Simulation summary

* TlBiTe2 [P63/mmc]: derived from perturbation theory for the dielectric response (r²SCAN) largest principal refractive index 4.59, mean Born charge of Bi 6.51 e
* Bi2SiTe4 [R-3m]: derived from perturbation theory for the dielectric response (r²SCAN) largest principal refractive index 6.16, mean Born charge of Bi 6.70 e
* V7SbO20 [P1]: derived from perturbation theory for the dielectric response (r²SCAN) largest principal refractive index 2.51, largest principal Born charge of V 10.59 e
* V3SbO10 [P4/n]: derived from perturbation theory for the dielectric response (r²SCAN) largest principal refractive index 2.60, largest principal Born charge of V 10.15 e
* Pb3GeTe4 [I-43m]: derived from perturbation theory for the dielectric response (r²SCAN) largest principal refractive index 4.68, mean Born charge of Pb 5.65 e
* CaGeTe2 [R-3m]: derived from perturbation theory for the dielectric response (r²SCAN) largest principal refractive index 3.62, mean Born charge of Ge 4.26 e
* LiBiTe2 [Fdd2]: derived from perturbation theory for the dielectric response (r²SCAN) largest principal refractive index 5.13, mean Born charge of Bi 6.46 e
* PbGeTe2 [R3m]: derived from perturbation theory for the dielectric response (r²SCAN) largest principal refractive index 5.58, mean Born charge of Ge 5.99 e
* Sc2Sn3Te6 [C2/m]: derived from perturbation theory for the dielectric response (r²SCAN) largest principal refractive index 5.10, mean Born charge of Sn 6.64 e
* NbV3O10 [I4/mmm]: derived from perturbation theory for the dielectric response (r²SCAN) largest principal refractive index 2.80, largest principal Born charge of V 9.24 e